LaCoRh in Imma, on the lattice of LaIrRh
functional: DFT (PBEsol)
magnetic moment per atom: 0.30 Bohr magnetons per atom

ScYAsTe in R3m
functional: DFT (PBEsol)
density of states within about 0.2 eV of the Fermi energy: 0.527 states/eV per atom
⟨vF⟩: 3.625 10⁵ m/s
isotropic shear modulus μ (Hill approximation): 49.24 GPa
Young's modulus E in the Hill approximation: 121.9 GPa
single-crystal elastic constant C11: 129.2 GPa
single-crystal elastic constant C12: 45.32 GPa

Bi₂O₂S in P3̄m1
functional: hybrid DFT (HSE06)
calculated direct gap Eg,dir: 2.865 eV

Na₂TeO₄ in I4̄2m
functional: DFT (PBEsol)
remark: without LO-TO splitting
highest phonon wavenumber at q = 0 (without LO–TO splitting): 773 cm^-1

PtRuHfSc in F4̄3m, on the lattice of ScHfRuCo
functional: hybrid DFT (HSE06)
calculated band gap: 0.00 eV

white tin (Sn), -1% biaxial strain in the (110) plane
functional: GFN1-xTB (tight binding)
strain energy per atom: 3.065 meV/atom
mean in-plane stress (negative in compression): -1.935 GPa

InZnBa in C2/m
functional: PET-OMat-S (machine-learned potential)
remark: doubtful: it relaxed to a cell whose proportions differ from the given one's by over 8%
bulk modulus: 26 GPa

MoHfGe in Pnma
functional: hybrid DFT (HSE06)
volume per atom: 17.0 Å^3/atom

TaZr₃C in Pm3̄m
functional: TM
E_f: -0.20 eV atom⁻¹

Al₄InAs₃Sb₂ in Imm2
functional: DFT (r2SCAN)
E_f: -0.41 eV atom⁻¹

Ge5Sb3 in Pm-3m
functional: DFT (r2SCAN)
density of states within about 0.4 eV of the Fermi energy: 0.466 states/eV per atom
highest Γ-point phonon frequency of the simulation cell: 148.8 cm^-1

Al4SiGe3P4 in Cm, +2% biaxial strain in the (001) plane, other dimensions held
functional: DFT (PBEsol)
strain energy per atom: 10.06 meV/atom
mean in-plane stress (negative in compression): 3.662 GPa